Calculated properties

Formula  Symmetry  Method  Volume per atom [Å3/atom]
Rb2BeBr4  P21/m  r2SCAN+rVV10  31.8
Ni1 Pt2 Sc2  Immm  r2SCAN  17.3
Fr3Na(O2)4  I-42m  r2SCAN  22.7
Au1 In1 Pt1 Zr1  F$\bar{4}$3m  r2SCAN  18.7